According to transition-state theory on HSE06-D3(BJ)//r²SCAN+rVV10 with a ωB97M-V cluster correction, the etch step (*Si)(*SiH)2SiH + CF2(g) → (*Si)(*SiH)SiH-CF2-*SiH (CF2 inserting into the Si-Si chain bond) on H-Si(110) surface with each top Si atom singly terminated (1.25 nm² supercell) (remark: r2SCAN+rVV10 missed its lab check on barriers) has a log10 of the reaction rate per free site in s⁻¹ from the gas phase at 1 Torr and 25 °C of -11.7, a log10 of the reaction rate per free site in s⁻¹ from the gas phase at 1 Torr and 250 °C of -6.2, a log10 of the reaction rate per free site in s⁻¹ from the gas phase at 1 Torr and 600 °C of -3.1 and a decadic logarithm of the barrier-crossing rate constant in s⁻¹ from the adsorbed state at 25 °C of -3.1.
According to r²SCAN+rVV10, methoxytrimethylsilane adsorbed on bare Ru(0001) surface (1.01 nm² surface unit cell) has a shortest oxygen–ruthenium distance, from the molecule to the surface of 2.33 Å and a Q_Bader(adsorbate) of -0.02 e.